Calculated properties

LDA predicts that the (110) surface of Mg2NiAg in Fm-3m (8.9 Å film) has a density of states within about 0.2 eV of the Fermi level of 0.445 states/eV per atom. r2SCAN gives AgCu4Al3 in P3m1 a density of states within about 0.2 eV of the Fermi level of 0.274 states/eV per atom. r2SCAN+SOC gives TiFe2In (110) in P4/mmm, #123 (6.4 Å film) (remark: doubtful) a density of states within about 0.2 eV of the Fermi level of 0.817 states/eV per atom, a largest spin moment on one atom of 2.593 μB and a largest orbital moment on one atom, in size of 0.060 μB. r2SCAN+rVV10 predicts that Ta4MoCr (110) in P4/mmm, #123 (8.9 Å film) has a density of states within about 0.2 eV of the Fermi level of 0.896 states/eV per atom. PBEsol predicts that HfNb4N5 (100) in I4/m, #87 (7.0 Å film) has a density of states within about 0.2 eV of the Fermi level of 0.469 states/eV per atom. r2SCAN-L predicts that Ti7Mn2 (110) in C2/m, #12 (11.5 Å film) has a density of states within about 0.2 eV of the Fermi level of 1.069 states/eV per atom. mBEEF gives GdCuGa3 in I4mm, #107 a density of states within about 0.2 eV of the Fermi level of 0.248 states/eV per atom, a spin polarisation near the Fermi level of -16.71 % and a largest spin moment on one atom of 6.914 μB. LDA gives LaSnSe (100) in P4/nmm, #129 (8.4 Å film) a density of states within about 0.2 eV of the Fermi level of 0.420 states/eV per atom.